Calculated properties

* Mg2Ag2Sn (space group P4/mbm, #127): DFT-r2SCAN mean atoms-in-molecules (AIM) basin volume for Mg 6.6 Å^3, mean atoms-in-molecules (AIM) basin volume for Ag 28.2 Å^3, mean atoms-in-molecules (AIM) basin volume for Sn 30.2 Å^3
* ZrNi2Al3 (space group P6/mmm, #191): DFT-r2SCAN mean atoms-in-molecules (AIM) basin volume for Zr 15.4 Å^3, mean atoms-in-molecules (AIM) basin volume for Ni 23.2 Å^3, mean atoms-in-molecules (AIM) basin volume for Al 8.5 Å^3
* CdC7H2O6·3H2O (space group P1, #1): DFT-r2SCAN mean atoms-in-molecules (AIM) basin volume for Cd 14.8 Å^3, mean atoms-in-molecules (AIM) basin volume for H 2.9 Å^3, mean atoms-in-molecules (AIM) basin volume for C 7.9 Å^3, mean atoms-in-molecules (AIM) basin volume for O 16.2 Å^3
* Ca3Zn2Si2 (space group C2/m, #12): DFT-r2SCAN mean atoms-in-molecules (AIM) basin volume for Ca 14.9 Å^3, mean atoms-in-molecules (AIM) basin volume for Zn 23.7 Å^3, mean atoms-in-molecules (AIM) basin volume for Si 34.0 Å^3
* Hf3Ga2Sb (space group Pbcm, #57): DFT-r2SCAN mean atoms-in-molecules (AIM) basin volume for Hf 15.8 Å^3, mean atoms-in-molecules (AIM) basin volume for Ga 19.7 Å^3, mean atoms-in-molecules (AIM) basin volume for Sb 27.8 Å^3
* La2RhPt3P4 (space group P-4m2, #115): DFT-r2SCAN mean atoms-in-molecules (AIM) basin volume for La 19.8 Å^3, mean atoms-in-molecules (AIM) basin volume for Rh 17.4 Å^3, mean atoms-in-molecules (AIM) basin volume for Pt 19.6 Å^3, mean atoms-in-molecules (AIM) basin volume for P 15.5 Å^3
* La2In3Si2 (space group C2/m, #12): DFT-r2SCAN mean atoms-in-molecules (AIM) basin volume for La 23.6 Å^3, mean atoms-in-molecules (AIM) basin volume for In 26.2 Å^3, mean atoms-in-molecules (AIM) basin volume for Si 24.1 Å^3
* BaRuIrSi2 (space group I-4m2, #119): DFT-r2SCAN mean atoms-in-molecules (AIM) basin volume for Ba 25.2 Å^3, mean atoms-in-molecules (AIM) basin volume for Ru 20.2 Å^3, mean atoms-in-molecules (AIM) basin volume for Ir 24.3 Å^3, mean atoms-in-molecules (AIM) basin volume for Si 16.1 Å^3